Simulation summary

Formula, Symmetry, Case, Theory, Result
orthorhombic RhAl5, "Amm2, #38", -1.5% uniaxial strain along [010], MACE-MPA-0 (machine-learned potential), "energy relative to the unstrained cell 1.197 meV/atom; uniaxial stress, positive in tension -1.773 GPa"
cubic YF3, "Pm-3m, #221", -, DFT (PBE), Poisson's ratio (Hill average) 0.323